We ran HSE06 on a (010)-oriented surface of Rb2Cu2ZrS4 (C2/m) (7.6 Å slab) and found that its CBM depth below vacuum is 2.29 eV.
We ran r2SCAN on a (001)-oriented surface of scandium(III) selenide (Fddd) (11.4 Å slab) and found that its CBM depth below vacuum is 4.11 eV.